Simulation summary

According to HSE06 on r²SCAN geometries, a Zn atom (neighbours O at 1.94, 2.07 and 2.08 Å; nearest metal In at 2.82 Å; 1.66 Å from the defect) with the most spin in its sphere at an O vacancy holding one H (charge 0; as H on metal; the missing O was bonded to 1 In, 1 Ga and 1 Zn; nearest metals Zn at 1.7 Å, In at 2.1 Å, Ga at 2.5 Å, Zn at 3.2 Å and Zn at 3.5 Å) in amorphous InGaZnO4 (cooled at 270 K/ps) (remark: not checked against measurements; a learned potential made the glass; the isotropic part lacks core polarization; this form is never the stable one in HSE06) has an isotropic ⁶⁷Zn hyperfine coupling constant of 407 MHz, a ⁶⁷Zn hyperfine principal value (smallest in magnitude) of 396 MHz, a ⁶⁷Zn hyperfine coupling Ayy (intermediate-magnitude principal value) of 397 MHz and a ⁶⁷Zn hyperfine coupling Azz (largest-magnitude principal value) of 428 MHz.